First-principles data

With MACE-MPA-0 (machine-learned potential), we obtain for a neutral vacant Se site in a sheet of palladium selenite (20-atom simulation cell, with respect to the elemental phases) an E_form of 3.29 eV.